Simulation summary

Compound & Symmetry & Method & Formation energy from the elements [eV per atom] \\
\hline
LiPbF3 & Pm-3m & r2SCAN meta-GGA & -2.78 \\
AlSiCN & #156 & HSE06 hybrid DFT & -0.86 \\
NaMn$_4$O$_8$ & #12 & r2SCAN meta-GGA & -1.99 \\
BiVO$_3$ & #14 & r2SCAN+U & -1.93 \\
Cs2CuO2 & Imma & r2SCAN meta-GGA & -1.00 \\
ZrOSe & #129 & r2SCAN+D4 & -2.65 \\
BeB$_2$C$_2$ & #156 & r2SCAN meta-GGA & 0.01 \\
Li$_2$AgI$_3$ & #164 & optB86b-vdW & -0.88 \\